Computed values

crystal, symmetry, method, remark, result
La2Ta2O7F2, C2/m, r²SCAN, -, elastic stiffness C11 178 GPa; elastic stiffness C12 65.4 GPa; elastic stiffness C13 111 GPa; elastic stiffness C22 352 GPa; elastic stiffness C23 85.9 GPa; elastic stiffness C33 244 GPa
GeNF, "Cmc2₁, #36", r2SCAN+rVV10, elastically unstable, elastic stiffness C11 355 GPa; elastic stiffness C12 12.0 GPa; elastic stiffness C13 78.2 GPa; elastic stiffness C22 54.6 GPa; elastic stiffness C23 28.4 GPa; elastic stiffness C33 217 GPa
Fe3O2F4, C2, r2SCAN+U, -, elastic stiffness C46 10.1 GPa
ordered Ba₀.₇₅Ca₀.₂₅F₂, "I4/mmm, #139", r²SCAN, -, elastic stiffness C11 106 GPa; elastic stiffness C12 47.2 GPa; elastic stiffness C13 45.4 GPa; elastic stiffness C33 106 GPa; elastic stiffness C44 25.8 GPa; elastic stiffness C66 25.9 GPa